## interstitial H in a non-crystalline In-Sn-Zn mixed oxide (In:Sn:Zn = 3:1:2 by moles of metal), Fermi level at the conduction band minimum, against ½H2
HSE06 (relaxed in HSE06) results
remark: a learned potential made the glass; not checked against measurements; some of its traps are shallow in r2SCAN, and may ionise in a larger cell
standard deviation over sites of the formation energy (charge -1): 0.25 eV

## O-vacancy defect in an a-In-Al-O film composition of In:Al = 2:1 (atomic), Fermi level at the conduction band minimum, against ½O2
HSE06 (relaxed in HSE06) results
remark: a learned potential made the glass; not checked against measurements; some of its traps are shallow in r2SCAN, and may ionise in a larger cell
standard deviation over sites of the formation energy (charge 0): 0.54 eV

## an O vacancy in amorphous In-W oxide (In:W = 5:1), Fermi level at the conduction band minimum, against ½O2
HSE06 (relaxed in HSE06) results
remark: a learned potential made the glass; not checked against measurements; single trapped electrons weren't searched, and may be lower in hybrids
standard deviation over sites of the formation energy (charge +2): 0.60 eV

## O-vacancy defect in an a-In-Ga-O film composition of In:Ga = 3:1 (atomic), Fermi level at the conduction band minimum, against ½O2
DFT (r2SCAN) results
remark: a learned potential made the glass; not checked against measurements
standard deviation over sites of the formation energy (charge +2): 0.48 eV